DFT results

| Crystal | Case | Method | Shortest C_ads–Co_surf bond distance [Å] |
|---|---|---|---|
| 3-hexyne adsorbed on bare Co(0001) | intact molecule, surface coverage 0.68 nm^-2 | rev-vdW-DF2 | 2.02 |